Simulation summary

According to r²SCAN, Rh3La2GeSi4 in No. 115 has a resistivity–mean free path product along the worst axis of 61.1 ×10⁻¹⁶ Ω m².
According to r²SCAN, Al4ZnY in No. 63 has a resistivity–mean free path product along the worst axis of 20.1 ×10⁻¹⁶ Ω m².
At the r²SCAN level, Al4MnBa in No. 51 shows a resistivity–mean free path product along the worst axis of 207 ×10⁻¹⁶ Ω m².
According to r²SCAN, GaAu4Y5 in No. 123 has a resistivity–mean free path product along the worst axis of 22.9 ×10⁻¹⁶ Ω m².